Simulation summary

At the HSE06 with spin-orbit coupling level, cubic copper nitride (at the r²SCAN equilibrium geometry) shows a theoretical E_g of 0.8 eV. When it is measured, the optical gap is 1.92 eV (anti-ReO3, UV-vis absorption). At the rev-vdW-DF2 level, niobium triselenide in P2_1/m, monoclinic shows a B_0 of 45 GPa.